| compound | case | functional | remark | C_Q(¹⁷O) [MHz] |
|---|---|---|---|---|
| low-density a-InGaZnO<sub>4</sub> (ρ = 4.75 g/cm³) | O atom (bonded to 1 In and 2 Zn at 1.83 to 2.03 Å), defect-free, melt-quenched sample 2 | r²SCAN with semicore states | such values missed their lab check; a learned potential made the glass | 5.29 |